{"compound": "MgZrSb", "space_group": "P4/nmm", "system": "(001) slab, 14.7 Å thick", "method": "DFT-LDA", "work function [eV]": 3.97}
{"compound": "LaIrRhSb2", "space_group": "P4/nmm", "system": "(100) surface, 4.6 Å film", "method": "r²SCAN", "density of states within about 0.2 eV of the Fermi level [states/eV per atom]": 0.335}
{"compound": "Ba2AuO2I", "space_group": "R-3m", "method": "BEEF-vdW", "volume [Å³/atom]": 30.1}
{"compound": "BiSO3F", "space_group": "P21/m", "system": "(010) slab, 3.5 Å thick", "method": "DFT-LDA", "computed band gap [eV]": 1.77}
{"compound": "TaW2Mo2", "space_group": "R-3m", "method": "HSE03", "density of states within about 0.2 eV of the Fermi level [states/eV per atom]": 0.370}
{"compound": "Sc2ZrO", "space_group": "Cmmm", "system": "(100) surface, 9.5 Å film", "method": "HSE", "computed band gap [eV]": 0.00}
{"compound": "VPd2Zn", "space_group": "P4/mmm", "system": "(110) surface, 3.9 Å film", "method": "HSE03", "computed band gap [eV]": 0.00}
{"compound": "In2TeMoO8", "space_group": "Cmmm", "method": "mBEEF", "remark": "doubtful: the gap is so narrow that the bands may be crossed or inverted", "computed band gap [eV]": 0.11}
{"compound": "RhGa4", "space_group": "P-421c", "method": "BLYP", "remark": "doubtful: it includes the strain energy of another functional's geometry", "formation energy [eV/atom]": -0.11}
{"compound": "Zr2Ni3Ir", "space_group": "R-3m", "method": "HSE", "remark": "doubtful: it includes the strain energy of another functional's geometry", "energy of mixing from ZrNi2 and ZrIr2 in the Fd-3m structure [meV/atom]": -98.79}
{"compound": "ordered Cs1.5K0.5AuP", "space_group": "Pm", "method": "r²SCAN", "hole mass (harmonic mean over directions) [m_e]": 1.289}
{"compound": "Pt2PdB", "space_group": "Cmcm", "system": "(110) surface, 9.7 Å film", "method": "HSE", "computed band gap [eV]": 0.00}